formula; symmetry; method; bulk modulus [GPa]
PbCdSe2; R-3m, No. 166; PET-OMAD-S (machine-learned potential); 57